At the DFT (r2SCAN) level, GePt₆Si₃ (No. 12) shows an average nearest-neighbor distance around Ge (CN = 7) of 2.623 Å and an average nearest-neighbor distance around Si (CN = 7) of 2.519 Å.